Computed values

## MnO₄P [No. 15]
r2SCAN+U results
enthalpy of formation: -2.34 eV atom⁻¹